Calculated properties

DFT (r2SCAN) gives Ar_i in cubic TaC (No. 225) (lowest-energy Ar defect, Ar replaces C by kick-out, CN = 6 C + 6 Ta, off-lattice displacement of host C) a d_min(Ar-C) of 2.38 Å, a d_min(Ar-Ta) of 2.45 Å and an Ar–vacancy distance (vacancy on the nearest ideal C site) of 0.24 Å.